DFT results

Task: estimate the PBEsol ΔSCF on r2SCAN geometries result for a Hf atom (bonded to 6 O at 1.94 to 2.23 Å; 2.9 Å from the defect's centre; 3.0 Å into the monoclinic HfO2(010) from the electrode's outer plane) at H on O's site (2.0 Å into the monoclinic HfO2(010) from the electrode's outer plane) in a stack of monoclinic HfO2(010) between TiN(001) electrodes with 7.5 more O per nm² (remark: atoms' shifts narrowly missed their lab check; one small model of the interface; includes a wider rearrangement of the stack; atoms move off their sites; the frozen core made Hf's shifts 21% too large in test molecules).
Answer: Hf 4f binding energy shift with respect to the same atom without the defect 0.02 eV, Hf 4f chemical shift due to initial-state effects, relative to the same atom in the defect-free system 0.05 eV and Hf 4f ΔBE, final-state part (with defect minus without, same atom) -0.03 eV

Q: What does RPBE//rev-vdW-DF2 give for hfac adsorbed on Ir(100) (hfac: hexafluoroacetylacetonate) (remark: the same calculation in rev-vdW-DF2 missed its lab check)?
A: The ΔE_form (ref. H2O(g), CH4(g), HF(g), H2(g)) is 11.25 eV.

Task: estimate the rev-vdW-DF2 result for the band of the bend of OH bonded to Hf and Si (the higher in wavenumber of 2 such; one mode per cell) at the reacting site after the step O-Hf(C5H5)(OH)2* + H2O → O-Hf(OH)3* + CpH (earlier: HfCp(NMe2)3 binds at O-H and loses NMe2 as HNMe2, then H2O replaces the grafted group's NMe2 with OH, releasing HNMe2 (twice)) on SiO2(101) (α-cristobalite, 4.9 single silanols/nm²) (1.6 nm² surface cell) (remark: such values missed their lab check in r2SCAN+rVV10; the product may have lower forms).
Answer: harmonic frequency ω 1086 1/cm

Q: What does rev-vdW-DF2 give for Al(CH3CH(CH2)CH3)2(dmap) adsorbed on Al-terminated NiAl(100) (dmap: 1-dimethylamino-2-propoxide) (remark: this method missed its lab check)?
A: The E_ads (negative if bound) is -2.61 eV and the formation energy referenced to solid Al and gas-phase CH4, H2O, NH3 and H2 is 5.47 eV.

Q: What does PBEsol (partly with r2SCAN force constants) + T-matrix and Boltzmann transport give for a Sb dopant on a Se site in ZnSe (defect charge -1, conc. 1E20 cm-3, temp. 300 K, relaxation-time approx., w/o free-carrier scattering) (remark: the same calculation in r2SCAN missed its lab check on dopants that give free carriers; the defect's scattering is probably a little low; the change in the bonds probably reaches beyond the atoms calculated)?
A: The vibrational frequency below which modes carry 50% of the phonon heat flux is 1.2 THz and the phonon mean free path ℓ at which the normalised accumulated κ is 50% is 180 nm.

Q: What does r2SCAN give for an O atom (bonded to 3 Ga; 2.65 Å from the defect) at an O vacancy with one H 3.0 Å away (charge +1; as H on metal; the missing O was bonded to 2 In and 2 Ga; the metals nearest to the vacant site are In at 2.2 Å, Ga at 2.4 Å, Ga at 2.4 Å, In at 2.8 Å and Ga at 3.4 Å) in a-In-Ga-O (cation ratio In:Ga = 1:1) (remark: not checked against measurements; a learned potential made the glass; without the cell's charged background, about 0.2 eV higher per unit of positive charge; with the core hole its sign may differ)?
A: The O 1s binding energy shift in the initial-state approximation, relative to the O mean in the pristine film is 0.10 eV and the initial-state O 1s core-level binding energy shift relative to the same atom in the defect-free structure is -0.26 eV.

Q: What does PBEsol ΔSCF on r2SCAN geometries give for a C dopant on an O site next to a Ti dopant on a Hf site in monoclinic HfO2 (P21/c) (charge +2, on the O site with 3 Hf at 2.04 to 2.14 Å, atom: Ti with 6 O at 1.95 to 2.32 Å and 1 C at 1.98 Å, part of the defect) (remark: such values missed their lab check, which had only other elements)?
A: The Ti 2p core-level binding energy shift relative to substitutional Ti on the Hf site in charge state 0 is -0.84 eV.

Task: estimate the RPBE result for regular Si-O bonding site near the all-amorphous interface of Hf0.5Zr0.5O2 on SiO2 (1.5 Å into the amorphous SiO2 from interface 1, total charge 0, reaction: Si-O + H2 → Si-H + H-O) (remark: one path at one site in one model; not checked against measurements).
Answer: relative energy of the initial state (zero: separated neutral site and H2 gas molecule) 0.89 eV, transition-state energy relative to the isolated neutral site and gas-phase H2 1.40 eV and energy of the final state with respect to the neutral site plus free H2 0.86 eV

Task: estimate the r2SCAN + T-matrix and Boltzmann transport result for a Cd dopant on a Ga site in beta-Ga2O3 (1×10²⁰ defects per cm³ on octahedral gallium sites, each of charge -1, ignoring scattering by free electrons and holes, mean over crystal directions) (remark: this method missed its lab check on dopants that give free carriers; the defect's scattering is probably a little low; probably a little high, from the phonon mesh).
Answer: reduction in lattice thermal conductivity at 300 K 19 % and defect-induced thermal resistivity at 300 K 12 m K/kW

Task: estimate the HSE06 result for a N dopant on an O site next to a Zr dopant on an Al site in α-Al2O3 (charge -1, spin 1/2, about C1 symmetry, nucleus: Zr with 1 N at 2.06 Å and 5 O at 2.07 to 2.22 Å, part of the defect and with the most spin).
Answer: atomic spin population (Voronoi partitioning) 0.690 electrons, local s-channel spin population (PAW-sphere projection) 0.058 electrons, atomic p spin population ρp (PAW sphere) -0.001 electrons, d-projected spin magnetization within the atom's PAW sphere 0.540 electrons and f component of the site's PAW-sphere spin magnetisation 0.001 electrons

Q: What does PW6B95-D3(BJ)//ωB97X-D3(BJ) give for the exchange reaction SiH2ClCH3(g) + Al(CH3)3(g) → SiH2(CH3)2(g) + Al(CH3)2Cl(g) (remark: not checked against measurements)?
A: The enthalpy of the singlet transition state relative to the separated reactants at 298 K is 63.6 kJ/mol.

Q: What does TASK on r2SCAN geometries give for Mo-doped ZnO (P63mc, 1.39% of Zn sites substituted, 5.9×10²⁰ cm⁻³) (ordered doping, neutral 3m-symmetry centers, lattice parameters constrained to undoped r2SCAN values, excluding spin-orbit coupling) (remark: not checked against measurements)?
A: The calculated Eg (undoped host) is 2.066 eV.

Q: What does RPBE on r2SCAN geometries give for Sb diffusion by exchange with a vacancy in RuTi (Pm-3m) (occupying the Ti lattice site, associated with a missing Ti atom) (remark: not checked against measurements)?
A: The solute–vacancy binding enthalpy at 0 K (positive when the pair is bound) is 0.28 eV.

Q: What does RPBE//rev-vdW-DF2 give for Co(CO)2(NO)(a) → Co(CO)(NO)(a) + CO(a), CoSi2(110), Co/Si termination (remark: the saddle has no imaginary mode on a rigid slab)?
A: The Ea from the adsorbed reactant is 0.00 eV.

Q: What does r2SCAN+rVV10 give for one Ar atom in InGaZnO4 glass (most stable site in a single supercell, center 1.24 Å from the nearest unperturbed host atom, shortest guest–host distance d(Ar–O) = 2.67 Å, static) (remark: a learned potential made the glass; bonds of the glass change)?
A: The Bader charge on Ar is -0.03 e, the greatest distance moved by any atom of the glass is 1.48 Å, the glass-network distortion energy ΔE_dist is 0.42 eV and the strain energy remaining after removal of the gas is 0.06 eV.

Q: What does r2SCAN give for an O atom (bonded to 1 In, 1 Ga and 1 Zn at 1.89 to 2.01 Å) in amorphous InGaZnO_x (In/Ga/Zn molar ratio 3/1/1) (non-defective cell, melt-quench realization 5) (remark: such values missed their lab check; a learned potential made the glass)?
A: The ¹⁷O NMR quadrupolar coupling parameter C_Q is -5.19 MHz and the quadrupolar asymmetry parameter ηQ is 0.82.

Q: What does LDA give for tetragonal (P42/nmc) Hf0.5Zr0.5O2 with Sr on 3.12% of the cation sites, compensating vacancies on 1.56% of the O sites and uncompensated vacancies on 1.56% of the O sites (stress-free, one quasi-random Zr16Hf15SrO62 cell) (remark: not checked against measurements; the tetragonal cell is distorted, and is tetragonal only on average)?
A: The shortest axis of the pseudocubic unit cell is 5.045 Å, the intermediate pseudocubic lattice parameter is 5.051 Å and the maximum pseudocubic lattice parameter is 5.093 Å.

Q: What does rev-vdW-DF2 on r2SCAN+rVV10 geometries give for the reaction P-O + CH3OH → P-OCH3 + H-O of one molecule with one P-O bond in borophosphosilicate glass with three B and two P to 14 Si (modelled as Si28B6P4O75) (at one 1.57 Å bond picked for a low product, with the attacked P bonded to 4 O, and the leaving O to 1 P and 1 Si at an angle of 151° to the bond) (remark: the same calculation in r2SCAN+rVV10 missed its lab check on reaction energies; the glass is a bond-switching model)?
A: The energy of the product minus that of the free molecule plus the empty glass is -0.67 eV.

Q: What does r2SCAN+rVV10 give for one Si atom on free-standing graphene with a four-atom hole (one C and its three neighbours) (at its landing site)?
A: The highest harmonic vibrational frequency of the guest (sheet fixed) is 460 1/cm, the harmonic frequency of the adsorbate's 2nd highest mode (frozen substrate) is 448 1/cm and the fixed-sheet ν̃_harm of the 3rd highest guest mode is 177 1/cm.

Task: estimate the harmonic transition-state theory on optB88-vdW//rev-vdW-DF2 result for the reaction Ru(C6H6)(chd)* + O* → Ru(cyclo[CH2CHCHCHCHCH])(C6H6)* + OH* on Ru(10-15) precovered with 5.9 O per nm² (1.69 nm² cell, chd: 1,3-cyclohexadiene) (remark: the same calculation in rev-vdW-DF2 missed its lab check on clean surfaces' barriers; the layer rearranges into a higher form than its reference, and a lower one may exist; an adsorbate's ring lies on the surface, and has nearly left its metal; the barrier may be far too high, as the path may not begin at the reactant's lowest pose; the search may have missed a lower arrangement of the layer; may be too fast, as any rise to the separated fragments isn't counted).
Answer: log10 of the forward rate coefficient in s⁻¹ per surface site at 200 °C, for unit coverages of the reactants -3.9, log10 of the forward rate coefficient in s⁻¹ per surface site at 300 °C, for unit coverages of the reactants -0.9 and log10 of the forward rate coefficient in s⁻¹ per surface site at 400 °C, for unit coverages of the reactants 1.2

Task: estimate the PBEsol on HSE06 geometries result for a Ti dopant on a Zr site in monoclinic ZrO2 (P21/c) (charge -1, spin 1/2, about C1 symmetry, nucleus: Zr with 7 O at 2.08 to 2.27 Å, 3.45 Å from the atom with the most spin) (remark: not checked against measurements).
Answer: ⁹¹Zr quadrupole coupling constant CQ -18.7 MHz

Task: estimate the r2SCAN result for a Zn atom (bonded to 4 O; 3.21 Å from the defect) at interstitial H (charge -1; as a hydroxyl; nearest metals Ga at 2.3 Å, Ga at 2.4 Å, Ga at 2.4 Å, Zn at 2.7 Å and Ga at 3.1 Å) in amorphous Ga-Zn oxide (Ga:Zn = 5:1) (remark: such values missed their lab check; a learned potential made the glass; metals trap two of the electrons; includes a lasting rearrangement of the glass).
Answer: C_Q (e²qQ/h) of ⁶⁷Zn -20.4 MHz and quadrupolar asymmetry parameter ηQ 0.73

Task: estimate the RPBE on rescaled r2SCAN geometries result for a suspended 1.02 nm diameter [10-10]-oriented nanowire of Ti (P63/mmc) (periodic cell of 24 atoms, current parallel to the wire, at 300 K) (remark: not checked against measurements).
Answer: conductance in the ballistic limit 4.06 G₀, Sharvin conductance per unit area 0.377 ×10¹⁵ S/m², ballistic conductance per unit area normalised by its bulk value 0.627, relative conductivity σ/σ_bulk (constant-τ approximation, same τ for both) 0.282 and relative contribution of the higher-conductance spin channel to the ballistic conductance 50 %

Task: estimate the r2SCAN result for an O atom (bonded to 1 In and 2 Ga; 3.45 Å from the defect) at an O vacancy holding one H (charge +1; as H on metal; the missing O was bonded to 1 In and 2 Ga; nearest metals Ga at 1.7 Å, Ga at 1.8 Å, In at 2.6 Å, Ga at 3.3 Å and In at 3.7 Å) in amorphous In-Ga oxide (In:Ga = 1:5) (remark: not checked against measurements; a learned potential made the glass; without the cell's charged background, about 0.2 eV higher per unit of positive charge; with the core hole its sign may differ).
Answer: O 1s binding energy shift in the initial-state approximation, relative to the O mean in the pristine film -0.39 eV and initial-state O 1s core-level binding energy shift relative to the same atom in the defect-free structure -0.04 eV

Task: estimate the PBEsol result for the band of the Hf-Cl stretch of Cl bonded to Hf (mixed with the motion of the slab's own bonds; the lower in wavenumber of 2 such; 2 modes per cell) at the reacting site after the step HfCl4 → HfCl3* + Cl* on clean silicon (100) surface with p(2×2) dimer buckling (1.2 nm² surface cell) (remark: not checked against measurements; the product may have lower forms; less sure, as it couples to atoms that were held; rough, from few k-points).
Answer: per-cell infrared absorption intensity summed over x and y in the surface plane 160 km/mol

Q: What does PBEsol give for the band of the antisymmetric N-H stretch of weakly hydrogen-bonded NH2 bonded to Si (3 modes per cell) at the reacting site before the step N-H* + Mo(NtBu)2(NMe2)2 → N-Mo(NtBu)2(NMe2)* + HNMe2 on β-Si3N4(0001) with 6.0 NH2 and 6.0 NH per nm² (1.5 nm² cell) (remark: not checked against measurements; rough, from few k-points)?
A: The per-cell infrared absorption intensity summed over x and y in the surface plane is 110 km/mol.

Q: What does HISS give for V_Si + H near the SiO2/4H-SiC interface (polar faces) (distance from interface 1 0.7 Å, within 4H-SiC, (0001) Si-face in contact with SiO2) (remark: one site in one model; shallow levels aren't counted; the passivant doesn't stay bonded at the defect; the defect moves or rebonds away from this site; includes a wider rearrangement of the stack; its depth differs with its charge; a broken-symmetry spin state)?
A: The stable charge state q at EF = EV (4H-SiC) is 3 e and the defect charge state with the Fermi level at the conduction band edge of 4H-SiC is -3 e.

Q: What does r2SCAN give for a Cr dopant on a Ga site in luzonite-type Ga0.75Al0.25As (ordered alloy)?
A: The nearest-neighbour Cr–As distance, charge state -2 is 2.49 Å and the off-centre displacement of the Cr atom at charge -2 is 0.01 Å.

Task: estimate the LAK on r2SCAN geometries result for GaAlAs2:Se (P-4m2, [Se] = 6.8×10²⁰ cm⁻³, 3.12% of As sites) (ordered alloy phase, periodic dopants in the neutral charge state, undoped r2SCAN lattice vectors, spin-orbit effects omitted) (remark: not checked against measurements).
Answer: εF − εc for rigid undoped-host bands at matched electron concentration 0.391 eV and electronic density of states at EF from the undoped band structure, rigidly filled with the same number of conduction electrons 5.3e+21 per eV per cm³

Task: estimate the PBEsol + Kubo-Greenwood result for nickel atoms randomly occupying molybdenum lattice sites in Mo (Im-3m) (concentration of 12.0 per 100 host sites, no thermal vibrations, isotropic average).
Answer: ρ_res 53.3 μΩ cm and specific residual resistivity of the defects ρ0/c 4.4 μΩ cm per % of sites

Q: What does r2SCAN give for a Sc dopant on a Mg site next to a vacancy on the O sublattice in MgO (charge state +1) (remark: such values missed their lab check)?
A: The initial-state O 1s core-level shift (CLS) in binding energy vs. pristine bulk, mean over 4 atoms 2.3 Å from the defect centre is 0.93 eV, the O 1s BE(defective) − BE(pristine), initial state only, 4-atom mean for the lower-valued of 2 kinds of site at 3.2 Å from the defect centre is 0.40 eV, the initial-state ΔEB(O 1s) w.r.t. perfect crystal (one atom at r = 3.2 Å from defect center, higher-valued of 2 site types at this r) is 0.88 eV and the ΔEB(O 1s) w.r.t. perfect bulk (initial-state approx., 1 atom, 3.8 Å from defect center) is 0.38 eV.

Task: estimate the ωB97M-V//ωB97X-D3(BJ) result for gaseous YCl2(NEt2) (name: dichloro(diethylamido)yttrium).
Answer: proportion of Y 5s character in the extra electron's orbital at the rearranged anion geometry 43 %, proportion of Y 4d character in the extra electron's orbital at the rearranged anion geometry 30 %, attached-electron orbital fraction outside the space of occupied free-atom shells at the rearranged anion geometry 24 % and √⟨r²⟩ for the orbital holding the added electron in the rearranged anion 2.3 Å